DFT results

| formula | space group | system | functional | remark | formation energy E_f [eV] |
|---|---|---|---|---|---|
| RhCuF₆ | #148 | neutral H at an interstitial site, 32-atom cell, from the pure elements | DFT (PBEsol) | - | -1.19 |
| Al₂NiTi | #156 | neutral Ni-on-Al antisite defect (12-fold site), 36-atom cell, from the pure elements | DFT (PBEsol) | - | -0.75 |
| V7Rh | Im-3m | neutral V-on-Rh antisite, 32-atom cell, Rh-rich | DFT (PBEsol) | - | 1.40 |
| RuMnLaP₂ | #119 | neutral native P interstitial, 25-atom cell, from the pure elements | DFT (PBEsol) | - | 2.55 |
| GaPd₁₂Mg₃ | #123 | neutral N at an interstitial site, 32-atom cell, from the pure elements | PET-OMat-S (machine-learned potential) | - | 1.34 |
| HgZn4STe4 | Cm | neutral Zn interstitial, 30-atom cell, from the pure elements | hybrid DFT (HSE06) | doubtful: it includes the strain energy of another functional's geometry | 1.71 |
| SnTi₂Sr₃O₉ | #164 | neutral Sr monovacancy (site 2 of 2), 30-atom cell, from the pure elements | MACE-MPA-0+D3(BJ) (machine-learned potential) | - | 8.73 |
| RbCsTeF₆ | #143 | neutral Li at an interstitial site, 27-atom cell, from the pure elements | AM05 | doubtful: it includes the strain energy of another functional's geometry | -1.00 |
| Sr₄GeS₅ | #79 | neutral S monovacancy (5-fold site), 40-atom cell, from the pure elements | DFT (r2SCAN) | - | 3.92 |
| Ga₃V₅ | #69 | neutral Ga monovacancy (10-fold site), 32-atom cell, V-rich | DFT (PBEsol) | - | 3.20 |
| GeSi₂C₂Sn | #186 | neutral Ge monovacancy, 36-atom cell, from the pure elements | r²SCAN+SOC | doubtful: it includes the strain energy of another functional's geometry | 0.54 |
| InRu₃Zr₂ | #123 | neutral Zr monovacancy, 24-atom cell, from the pure elements | r²SCAN+D3(BJ)-ATM | - | 5.76 |
| Zn₃Cd₃S₄Se₂ | #115 | neutral Cd-on-Zn antisite defect (next to 2 S and 2 Se), 24-atom cell, from the pure elements | rev-vdW-DF2 | doubtful: it includes the strain energy of another functional's geometry | 0.42 |
| K₂B₂S₇ | #2 | neutral S monovacancy (site 3 of 4), 44-atom cell, from the pure elements | DFT (r2SCAN) | - | 0.67 |
| SnPt3S4Se4 | P3m1 | neutral Sn-on-Pt antisite (site 2 of 3), 36-atom cell, from the pure elements | MACE-MPA-0+D3(BJ) (machine-learned potential) | - | 0.06 |
| InNi₂Y | #194 | neutral Ni monovacancy, 32-atom cell, from the pure elements | N12 | doubtful: it includes the strain energy of another functional's geometry | 0.95 |
| ZnHgCdS₃ | #25 | neutral H at an interstitial site, 24-atom cell, from the pure elements | hybrid DFT (HSE06) | doubtful: it includes the strain energy of another functional's geometry | 1.85 |
| Cd₃Mg₃STe₅ | #156 | neutral S monovacancy, 48-atom cell, from the pure elements | DFT (r2SCAN) | - | 2.88 |
| Sc7As2Te2 | Imm2 | neutral Sc vacancy (5-fold site), 33-atom cell, from the pure elements | DFT (r2SCAN) | - | 1.43 |
| Nb₂Ge | #140 | neutral Ge monovacancy, 24-atom cell, Nb-rich | DFT (PBEsol) | - | 1.60 |
| SnTi₂Ba₃O₉ | #35 | neutral native O interstitial, 30-atom cell, from the pure elements | MS-B86bl | doubtful: it includes the strain energy of another functional's geometry | 1.94 |
| GeSi₆C₆Sn | #8 | neutral Si monovacancy (site 5 of 6), 28-atom cell, from the pure elements | MS-B86bl | doubtful: it includes the strain energy of another functional's geometry | 0.62 |
| In₃Sr₂ | #43 | neutral Sr monovacancy, 30-atom cell, In-rich | PET-OMat-S (machine-learned potential) | - | 1.08 |
| willemite-II Si₃N₄ | #220 | neutral H at an interstitial site, 28-atom cell, N-rich | PET-OMat-S (machine-learned potential) | - | 1.01 |